* ordered W0.5Mo0.5Si2 (Cmme), (110)-oriented surface, slab thickness = 5.9 Å: PBE (remark: doubtful: it includes the strain energy of another functional's geometry) specific surface energy 2.43 J/m²
* SnGeSi6 (P-42m), In substituting for Ge, 1 in 4: PBE theoretical occupied-unoccupied gap 0.000 eV
* chalcopyrite ZnGeAs2 (I-42d), neutral O(i) defect, 32-atom cell, μi = μi(pure element): r2SCAN+D3(BJ) (remark: doubtful: it includes the strain energy of another functional's geometry) formation energy E_f -1.40 eV
* wurtzite InSb (P63mc): PBEsol+D3(BJ) (remark: doubtful: it includes the strain energy of another functional's geometry) formation enthalpy 0.03 eV/atom [observed: InSb (cubic, F-43m): formation enthalpy = -30.5 kJ/mol (298 K)]
* 9R-ZnS (R3m), neutral O interstitial, 24-atom cell, S-rich: r2SCAN (remark: doubtful: it includes the strain energy of another functional's geometry) formation energy E_f 0.11 eV
* cadmium aluminum sulfide (CdAl2S4) (I-4), Si(Al) defect (site 1 of 2), 1 out of 10: LDA substitution energy E_sub 3.04 eV
* intermetallic NiFePdCo (P31m): WC density of states N(E) averaged over approximately EF ± 0.4 eV 1.041 states/eV per atom, spin polarization around the Fermi energy -64.86 %, highest spin moment of any atom 2.934 μ_B
* intermetallic PdNi4 (C2/m): PBEsol density of states N(E) averaged over approximately EF ± 0.2 eV 1.662 states/eV per atom, spin polarization around the Fermi energy -80.01 %, highest spin moment of any atom 0.669 μ_B
* InGaSe2, sheet: revTPSS me* 0.18 m0
* vanadium tungsten cobalt silicide (VWCo2Si2) (Pmc21), (010)-oriented surface, slab thickness = 13.6 Å: PBEsol density of states N(E) averaged over approximately EF ± 0.2 eV 0.955 states/eV per atom
* ThCr2Si2-type BaRh2As2, P(As) defect, 1 out of 10: r2SCAN a-axis length 4.043 Å, cell length c 13.00 Å, average distance from the impurity site to the 4 nearest atoms 2.318 Å, change in cell volume per atom -0.762 %
* indium chloride (InCl) (Cmcm): r2SCAN formation enthalpy -0.96 eV/atom [observed: InCl (P213): formation enthalpy = -0.964 eV/atom (298 K)]
* InGaBP3 (P3m1), (11-20) surface, 7.5 Å film: PBEsol average nearest-neighbor distance 2.161 Å, height difference between the highest and lowest nuclei in the film 6.553 Å, shortest interatomic distance d_min 1.922 Å
* 1T-TaS2 (P-3m1), 2D sheet, 3 layers thick: r2SCAN+rVV10 density of states N(E) averaged over approximately EF ± 0.2 eV 0.466 states/eV per atom
* zirconium sulfide (ZrS2), neutral Vac(Zr) defect in a sheet, supercell of 36 atoms: PW91 (remark: doubtful) ionization energy 6.43 eV
* antiperovskite Ti3InC (Pm-3m): WC density of states N(E) averaged over approximately EF ± 0.4 eV 0.715 states/eV per atom